{"formula": "CuBSeS", "sg": "I2_12_12_1", "xc": "r2SCAN", "bulk elastic modulus [GPa]": 109}
{"formula": "In33As28S7", "sg": "R3", "xc": "r2SCAN+rVV10", "bulk elastic modulus [GPa]": 49}
{"formula": "MnV11N6H2", "sg": "Pm", "xc": "r2SCAN", "bulk elastic modulus [GPa]": 261}
{"formula": "Tl3FeI5", "sg": "Pma2", "xc": "r2SCAN+U+rVV10", "bulk elastic modulus [GPa]": 19}
{"formula": "W3Te2S12", "sg": "P1", "xc": "r2SCAN+D4", "bulk elastic modulus [GPa]": 27}
{"formula": "Mn4FeCo7Zn8", "sg": "P1", "xc": "r2SCAN", "bulk elastic modulus [GPa]": 131}
{"formula": "La2Dy2Mg2InAl", "sg": "P-4m2", "xc": "r2SCAN", "bulk elastic modulus [GPa]": 49}
{"formula": "PbWS4", "sg": "I41/a", "xc": "r2SCAN+rVV10", "bulk elastic modulus [GPa]": 42}
{"formula": "GaGeSb", "sg": "P-3m1", "xc": "r2SCAN+rVV10", "bulk elastic modulus [GPa]": 58}
{"formula": "LiZnIn3Bi4", "sg": "P-42m", "xc": "r2SCAN+rVV10", "bulk elastic modulus [GPa]": 39}
{"formula": "Cs2AgCu2Fe2TaSe8", "sg": "P2", "xc": "r2SCAN", "bulk elastic modulus [GPa]": 20}
{"formula": "Chevrel-phase Mo3S4", "xc": "r2SCAN", "bulk elastic modulus [GPa]": 70}
{"formula": "Ag4CdFe2SnO8", "sg": "C2/m", "xc": "r2SCAN", "bulk elastic modulus [GPa]": 131}
{"formula": "Fe7Al27N34", "sg": "C222", "xc": "r2SCAN", "bulk elastic modulus [GPa]": 201}
{"formula": "NiMnO3", "sg": "P-1", "xc": "r2SCAN", "bulk elastic modulus [GPa]": 172}
{"formula": "ThC", "sg": "C2/m", "xc": "r2SCAN", "bulk elastic modulus [GPa]": 92, "expt.": "ThC (Fm-3m): bulk modulus = 109 GPa"}
{"formula": "NaCr2OF5", "sg": "Pmc2_1", "xc": "r2SCAN+U", "bulk elastic modulus [GPa]": 73}
{"formula": "SbB2O2F5", "sg": "P1", "xc": "r2SCAN+rVV10", "bulk elastic modulus [GPa]": 19}
{"formula": "NiMoN2", "sg": "Amm2", "xc": "r2SCAN", "bulk elastic modulus [GPa]": 299}
{"formula": "ZnBe2Si3N6", "sg": "Cm", "xc": "r2SCAN", "bulk elastic modulus [GPa]": 226}
{"formula": "LiBiSe2", "sg": "Fd-3m", "xc": "r2SCAN+rVV10", "bulk elastic modulus [GPa]": 42}
{"formula": "Co2TaGe", "sg": "I4/mmm", "xc": "r2SCAN", "bulk elastic modulus [GPa]": 215}
{"formula": "Mn2B5", "sg": "P6_3/mmc", "xc": "PBEsol", "bulk elastic modulus [GPa]": 298}
{"formula": "MnFe3PdB4", "sg": "P4_2mc", "xc": "r2SCAN", "bulk elastic modulus [GPa]": 223}